Computed values

Experimentally, IBr (Cmc21) has a density of 4.4157 g/cm³ (273 K).
Q: What does rVV10 give for IBr [P21/c]?
A: The length of lattice vector a is 12.09 Å, the b lattice parameter is 4.368 Å, the unit-cell parameter c is 12.78 Å, the density is 4.701 g/cc, the average nearest-neighbor distance is 2.688 Å and the conventional unit-cell parameter β is 120.0 degrees.

Q: What does GGA-PBEsol give for RbKCaSnO$_{4}$ [P2/m] (+3% biaxial strain in the (001) plane) (remark: doubtful: two programs disagree under PBEsol)?
A: The ΔE vs. the undeformed cell is 15.74 meV atom⁻¹.

Task: estimate the HISS result for La3FeSb [P4mm].
Answer: average DOS within approximately ±0.2 eV of the Fermi level 0.618 states/eV per atom

Q: What does rigid-ion Morse (force field) give for Ca$_{2}$TiO$_{4}$ [Pbam]?
A: The volume is 12.5 Å³/atom.

Q: What does TASK give for Mg$_{2}$PAt [I$\bar{4}$2d]?
A: The CBM effective mass is 0.22 m_0.

Q: What does HSE give for ZrNbN$_{2}$ [P4/mmm] (remark: doubtful: the cell and its end members may not have kept one structure)?
A: The formation energy referenced to the Fm$\bar{3}$m phases of ZrN and NbN is 23.61 meV atom⁻¹.

Task: estimate the Stillinger-Weber (force field) result for CdHg$_{3}$ZnTe$_{5}$ [Imm2] (at 2 GPa) (remark: without LO-TO splitting).
Answer: highest Γ-point phonon frequency 266 cm⁻¹

Q: What does HSE give for Zn$_{2}$OS [I$\bar{4}$2d]?
A: The volume is 15.4 Å³/atom.